{"compound": "N vacancy near the interface of SiO₂ deposited on the polar faces of GaN", "system": "N-face GaN(0001̄)/SiO₂, interface no. 2, 5.9 Å on the GaN side", "method": "TASK", "remark": "one site in one model; an unsure charge correction; the same calculation in HSE06 missed its lab check", "transition level above valence band of GaN (+3/+1) [eV]": 0.11}